Relaxed structures from a DFT study of these cases:
- rutile TiO2 with 2 La for Ti and 1 O vacancy in 16 formula units; lowest arrangement found, stress-free
- anatase TiO2 with 2 La for Ti and 1 O vacancy in 16 formula units; lowest arrangement found, stress-free
- α-PbO2-type TiO2 with 2 La for Ti and 1 O vacancy in 16 formula units; lowest arrangement found, stress-free
- brookite TiO2 with 2 La for Ti and 1 O vacancy in 16 formula units; lowest arrangement found, stress-free

They can include metastable forms, forms that only their symmetry keeps from distorting, and reference structures, such as a clean host or a free molecule. Many lattices were held, and may come from another functional. Learned potentials proposed many of the starting structures, and made any amorphous part.

A crystal, started in the rutile structure (2 La, 31 O and 14 Ti atoms), relaxed in PBEsol with the lattice free:
47
Lattice="4.9188 4.8729 6.2138 4.886 4.8334 -6.1572 -4.5436 4.4587 -6.1829" pbc="T T T"
O 1.249 8.447 -10.768
O -0.926 7.814 -9.274
Ti 2.942 7.412 -7.928
O 1.285 8.329 -7.867
Ti 2.625 11.549 -7.564
Ti -2.114 6.798 -7.488
O -0.52 5.653 -7.26
O 3.786 5.788 -7.3
O 1.81 10.5 -6.424
Ti 0.301 9.19 -6.323
O -2.976 5.95 -6.211
O 3.536 8.082 -6.195
Ti 4.894 9.421 -6.178
O 1.243 8.173 -4.977
O 5.857 8.486 -4.926
O 4.151 10.438 -4.838
O 3.928 5.761 -4.553
O 1.156 3.853 -4.535
O -0.714 5.545 -4.503
Ti 2.798 7.3 -4.45
Ti 3.028 11.932 -4.308
O -1.003 3.242 -3.106
Ti 5.003 4.957 -3.106
O 1.662 6.27 -3.087
O 7.148 11.111 -3.127
Ti 0.364 4.774 -3.024
O 6.262 6.337 -3.01
O 3.342 8.107 -2.978
La 5.377 9.61 -2.953
O 2.195 10.899 -2.943
O 1.155 3.872 -1.564
O -0.653 5.619 -1.611
O 3.93 5.658 -1.63
Ti 2.448 6.976 -1.523
O 1.158 8.348 -1.226
O 6.003 8.556 -1.005
O 3.475 8.044 -0.044
O 3.36 3.397 0.095
O 1.706 6.147 0.052
O 8.273 8.196 0.136
Ti 9.524 9.511 0.142
Ti 4.792 9.259 0.225
O 4.108 5.852 1.114
Ti 2.591 7.053 1.369
Ti 2.487 2.486 1.573
O 2.938 3.439 3.068
La 4.832 4.977 3.095

A crystal, started in the rutile structure (2 La, 31 O and 14 Ti atoms), relaxed in r2SCAN+rVV10 with the lattice free:
47
Lattice="4.8956 4.835 6.2276 4.8715 4.8164 -6.1938 -4.5427 4.4649 -6.2125" pbc="T T T"
O 1.262 8.445 -10.833
O -0.902 7.806 -9.358
Ti 0.439 9.37 -9.344
Ti 2.935 7.391 -7.975
O 1.278 8.324 -7.903
Ti -2.158 6.787 -7.492
O 3.771 5.768 -7.365
O -0.555 5.669 -7.256
Ti 0.217 9.114 -6.368
O 1.791 10.526 -6.417
O -3.054 5.913 -6.258
O 3.539 8.058 -6.241
Ti 4.919 9.401 -6.222
O 1.221 8.104 -5.05
O 5.836 8.457 -4.932
O 4.118 10.413 -4.913
O 1.151 3.848 -4.565
O 3.919 5.736 -4.587
O -0.742 5.529 -4.524
Ti 2.79 7.272 -4.521
Ti 2.998 11.905 -4.379
O 7.092 11.072 -3.173
O -1.003 3.218 -3.139
O 1.635 6.239 -3.105
Ti 0.331 4.776 -3.043
O 6.243 6.318 -3.041
O 3.293 8.084 -3.031
La 5.267 9.639 -2.973
O 2.219 10.859 -2.97
O 3.92 5.632 -1.655
O 1.14 3.852 -1.584
O -0.677 5.586 -1.624
Ti 2.437 6.939 -1.549
Ti 7.148 7.077 -1.342
O 1.153 8.306 -1.244
O 5.984 8.564 -1.047
O 3.469 7.997 -0.063
O 1.685 6.105 0.03
O 3.323 3.397 0.08
O 8.26 8.17 0.112
Ti 9.536 9.499 0.105
Ti 4.775 9.217 0.212
O 4.082 5.803 1.112
Ti 2.583 7.007 1.366
Ti 2.421 2.437 1.674
O 2.972 3.408 3.074
La 4.872 4.931 3.079
